Compound & Symmetry & Method & Lattice constant a [Å] & Lattice constant c [Å] & Density [g/cm³] & Mean distance to the nearest neighbour [Å] \\
\hline
Ba3ZnN2O & P4/mmm & DFT-HSE06 & 4.097 & 9.191 & 5.611 & 2.282 \\